Computed values

At the r2SCAN level, Ta$_2$Ni$_9$Ag (No. 123) shows a ρλ figure of merit along the worst transport axis of 59.0 ×10⁻¹⁶ Ω m².
According to r2SCAN, Ca2MnPt3 (R-3m) has a ρλ figure of merit along the worst transport axis of 34.3 ×10⁻¹⁶ Ω m².
At the r2SCAN level, YPd4Zn3 (R-3m) shows a ρλ figure of merit along the worst transport axis of 17.4 ×10⁻¹⁶ Ω m².
According to r2SCAN, Mg$_2$NiGe (No. 194) has a ρλ figure of merit along the worst transport axis of 22.6 ×10⁻¹⁶ Ω m².